crystal	symmetry	system	theory	remark	result
AgCr2O8Sc	I-4m2, no. 119	neutral vacant O site (2-fold site), 36-atom supercell, elemental reference states	r2SCAN	doubtful	formation energy E_f 1.9 eV
NiTi2O5	Cmcm	(001) surface, 4.9 Å film	HSE06	-	magnetization M 0.2 μB per atom
Nb5Ru6Pd	Immm	(001) surface, 19.1 Å film	r2SCAN	-	E_surf 2.6 J m⁻²
CuFe4Hf5	P4/mmm, no. 123	(1 1 0) face, slab thickness = 8.7 Å	PBEsol	-	calculated band gap 0.0 eV
MnRuBi2P2	Pm	-	r2SCAN	-	average nearest-neighbor distance around P (CN = 4) 2.450 Å; average nearest-neighbor distance around Bi (CN = 4) 2.800 Å
Ca2Cu3ZnGe4	P-4m2	neutral B interstitial, 30-atom cell, from the pure elements	r²SCAN+SOC	doubtful: it includes the strain energy of another functional's geometry	formation energy E_f 2.6 eV
CS3Te3Y8	R-3m, no. 166	S-site Se, 1 in every 6 substituted	HSE06	-	average DOS within approximately ±0.4 eV of the Fermi level 0.371 states/eV per atom
ZnSnSb2	I-42d	Nb substituting for Sn, 1 in 8	PBEsol	doubtful	substitution energy E_sub 1.9 eV
MgSSe2Te3Zn5	Pm, no. 6	-	r2SCAN	-	calculated band gap 1.6 eV
HfN3Zr5	Cmmm, no. 65	neutral vacant Hf site, 36-atom simulation cell	vdW-DF2	-	average DOS within approximately ±0.4 eV of the Fermi level 0.599 states/eV per atom
GeRu2Sn	P4/mmm, no. 123	neutral Sn on the Ge site, 32-atom simulation cell	optB88-vdW	-	average DOS within approximately ±0.4 eV of the Fermi level 0.334 states/eV per atom
AgRbSe2Zn	C2/m, no. 12	Ag-site Pb, 1 in every 6 substituted	r²SCAN+rVV10	-	net spin magnetization integrated over the cell 1 Bohr magnetons; highest spin moment of any atom 0.306 Bohr magnetons
F6KRh	R-3m, no. 166	(11-20) face, slab thickness = 7.5 Å	BLYP	-	magnetization M 0.2 μB per atom
H3SBr	R3m	neutral S vacancy, 35-atom cell, from the pure elements	HSE06+D3(BJ)	doubtful: it includes the strain energy of another functional's geometry	formation energy E_f 1.4 eV
ZrReS4	C2/m	sheet, 1 layer	r²SCAN+rVV10	-	average DOS within approximately ±0.2 eV of the Fermi level 0.422 states/eV per atom
Ge2SSe5Sn	Cm, no. 8	-	r²SCAN+D3(BJ)	doubtful	electron effective mass 0.32 m₀